Calculated properties

SrTeSe2 in Pm; r2SCAN+rVV10 and r2SCAN; maximum longitudinal piezoelectric stress coefficient: 1.12 C/m²; max. longitudinal piezo coefficient d: 28.3 pC/N; maximum piezoelectric strain constant in shear: 72.2 pC/N; hydrostatic d coefficient magnitude: 19.8 pC/N; max. longitudinal piezo voltage constant g: 115 mV m/N; largest squared thickness coupling factor: 5.9 %
TiGeO4 in I-4m2; r2SCAN meta-GGA; maximum longitudinal piezoelectric stress coefficient: 0.38 C/m²; max. longitudinal piezo coefficient d: 2.0 pC/N; maximum piezoelectric strain constant in shear: 5.5 pC/N; hydrostatic d coefficient magnitude: 0.0 pC/N; max. longitudinal piezo voltage constant g: 13.5 mV m/N; largest squared thickness coupling factor: 0.3 %
Zn3MnO4 in Pmn21; r2SCAN+U and HSE06; maximum longitudinal piezoelectric stress coefficient: 1.26 C/m²; max. longitudinal piezo coefficient d: 14.1 pC/N; maximum piezoelectric strain constant in shear: 19.5 pC/N; hydrostatic d coefficient magnitude: 0.1 pC/N; max. longitudinal piezo voltage constant g: 131 mV m/N; largest squared thickness coupling factor: 9.0 %
half-Heusler ZrNiSn in F-43m; r2SCAN meta-GGA; maximum longitudinal piezoelectric stress coefficient: 0.10 C/m²; max. longitudinal piezo coefficient d: 0.7 pC/N; maximum piezoelectric strain constant in shear: 1.2 pC/N; hydrostatic d coefficient magnitude: 0.0 pC/N; max. longitudinal piezo voltage constant g: 3.1 mV m/N; largest squared thickness coupling factor: 0.0 %
trigonal YAgS2 in P3m1, #156; r2SCAN meta-GGA; maximum longitudinal piezoelectric stress coefficient: 0.53 C/m²; hydrostatic d coefficient magnitude: 0.5 pC/N; largest squared thickness coupling factor: 2.2 %; maximum effective transverse piezoelectric coefficient e_31,f: 0.77 C/m²
orthorhombic ordered CdSe0.25S0.75 in Pmn21, #31; r2SCAN+rVV10 and r2SCAN; maximum longitudinal piezoelectric stress coefficient: 0.45 C/m²; max. longitudinal piezo coefficient d: 10.3 pC/N; maximum piezoelectric strain constant in shear: 15.5 pC/N; hydrostatic d coefficient magnitude: 0.4 pC/N; max. longitudinal piezo voltage constant g: 114 mV m/N; largest squared thickness coupling factor: 2.6 %
CuAlGeSe4 in I-4; r2SCAN meta-GGA; maximum longitudinal piezoelectric stress coefficient: 0.09 C/m²; max. longitudinal piezo coefficient d: 1.2 pC/N; maximum piezoelectric strain constant in shear: 2.5 pC/N; hydrostatic d coefficient magnitude: 0.0 pC/N; max. longitudinal piezo voltage constant g: 13.0 mV m/N; largest squared thickness coupling factor: 0.1 %
trigonal Ba4SrMn2O9 in P321, #150; r2SCAN+U and HSE06; maximum longitudinal piezoelectric stress coefficient: 0.15 C/m²; max. longitudinal piezo coefficient d: 1.8 pC/N; maximum piezoelectric strain constant in shear: 3.5 pC/N; hydrostatic d coefficient magnitude: 0.0 pC/N; max. longitudinal piezo voltage constant g: 13.0 mV m/N; largest squared thickness coupling factor: 0.1 %
monoclinic Cs4Cu3F10 in C2, #5; r2SCAN and HSE06; maximum longitudinal piezoelectric stress coefficient: 0.06 C/m²; max. longitudinal piezo coefficient d: 1.7 pC/N; maximum piezoelectric strain constant in shear: 4.7 pC/N; hydrostatic d coefficient magnitude: 0.6 pC/N; max. longitudinal piezo voltage constant g: 31.3 mV m/N; largest squared thickness coupling factor: 0.1 %
LaSiO3F in P-62c; r2SCAN meta-GGA; maximum longitudinal piezoelectric stress coefficient: 0.65 C/m²; max. longitudinal piezo coefficient d: 8.0 pC/N; maximum piezoelectric strain constant in shear: 16.0 pC/N; hydrostatic d coefficient magnitude: 0.0 pC/N; max. longitudinal piezo voltage constant g: 68.1 mV m/N; largest squared thickness coupling factor: 2.2 %
hexagonal InTa7O19 in P-6c2, #188; r2SCAN meta-GGA; maximum longitudinal piezoelectric stress coefficient: 0.24 C/m²; hydrostatic d coefficient magnitude: 0.0 pC/N; max. longitudinal piezo voltage constant g: 21.9 mV m/N; largest squared thickness coupling factor: 0.1 %; maximum effective transverse piezoelectric coefficient e_31,f: 0.45 C/m²; highest piezoelectric harvester figure of merit: 0.72 GPa
hexagonal ordered InTe0.5Se0.5 in P-6m2, #187; r2SCAN+rVV10 and r2SCAN; maximum longitudinal piezoelectric stress coefficient: 0.02 C/m²; max. longitudinal piezo coefficient d: 0.4 pC/N; maximum piezoelectric strain constant in shear: 0.7 pC/N; hydrostatic d coefficient magnitude: 0.0 pC/N; max. longitudinal piezo voltage constant g: 3.6 mV m/N; largest squared thickness coupling factor: 0.0 %